Calculated properties

* Al₂Fe₇ in P3̄m1, +2.4% biaxial strain in the (0001) plane: DFT (PBEsol) volume 11.8 Å³/atom
* Sn₅Mg in P6̄2m: PET-OMat-S (machine-learned potential) volume 26.6 Å³/atom